Crystal; Space group; Case; Functional; Remark; Result; experiment
HfRaSe₃; Pnma, #62; -; HSE06 hybrid DFT; -; calculated bandgap energy 0.7 eV; -
HMoO₂; Pmn2₁, #31; temperature: 300; Boltzmann equation in r2SCAN+U; without scattering by spins; "Tr(κ_ph)/3 at 300 K from the phonon Boltzmann equation at the r2SCAN+U level 36.21 W m⁻¹ K⁻¹; lowest directional κ_L at 300 K (r²SCAN+U) 34.2 W m⁻¹ K⁻¹; κ_lat anisotropy ratio (max/min) at 300 K from BTE calculations using r2SCAN with a Hubbard U correction 1.12"; -
La3Ga2Al3O12; I41/acd; temperature: 300; r2SCAN meta-GGA; -; κ_ph ∥ c (300 K, BTE, r2SCAN) 7.77 W m⁻¹ K⁻¹; -
CaGaN₃Ti; Cc, #9; -; HSE06 hybrid DFT; -; "calculated smallest direct gap 4.15 eV; calculated band gap including spin-orbit coupling 4.04 eV; density ρ 4.11 g/cm^3; signed distance to the hull of all other phases (positive above) 51 meV per atom"; -
Cs₄S₃Te₃; P2₁, #4; (121) slab; r2SCAN+rVV10; -; surface energy per unit area 0.3 J/m^2; -
LiMoO₂; P-1, #2; -; HSE06 hybrid DFT; -; calculated bandgap energy 1.7 eV; -
GaSbSeS2; Cmc21; -; HSE06 hybrid DFT; -; calculated bandgap energy 2.2 eV; -
AlIn₂S₄; Fd-3m, #227; -; r2SCAN, for the best-conducting or the mean polarisation; -; first plasmon energy E_p (best-conducting or mean polarisation) 1.66 eV; -
double perovskite MgO₆Sr₂Te; I4/m, #87; -; r2SCAN meta-GGA; -; "energy of the next band above the CBM at the same k-point, relative to the CBM 2.66 eV; minimum splitting between the top two valence bands near the VBM 0.00 eV; hole effective mass in the lightest direction 1.15 m_0; largest principal effective mass of holes 2.81 m_0; energy separation between the VBM and the opposite-spin valence band edge 0.00 eV; energy separation between the highest and second-highest valence bands at the VBM k-point 0.00 eV"; -
Ag₂GeTe₄Zn; I-4, #82; (110) slab; r2SCAN+rVV10; -; surface energy per unit area 0.6 J/m^2; -
CuLi₂S₄V; I-42m, #121; -; Boltzmann equation in r2SCAN; -; "fraction of the phonon thermal conductivity carried by interband tunneling at 300 K (r2SCAN BTE) 3.26 %; κ_L,max/κ_L,min (r2SCAN, 300 K) 1.7; r2SCAN phonon thermal conductivity κ_ph in the direction of poorest heat conduction at 300 K 3.33 W m⁻¹ K⁻¹; average frequency-normalised phonon broadening at 300 K at the r2SCAN level 2.8 %; BTE-calculated mean phonon thermal conductivity κ_ph at 300 K using the r²SCAN functional 4.85 W m⁻¹ K⁻¹"; -
OZn; P4/nmm, #129; -; r2SCAN+rVV10; -; "density ρ 6.12 g/cm^3; signed distance to the hull of all other phases (positive above) 332 meV per atom; cohesive energy E_c 3.60 eV/atom"; "OZn (P63mc): cohesive energy 728.18 kJ/mol, or 3.7735 eV per atom (standard enthalpy of atomisation at 298 K); OZn (hexagonal (6mm), P63mc): density 5.68 g/cm³ (single crystal)"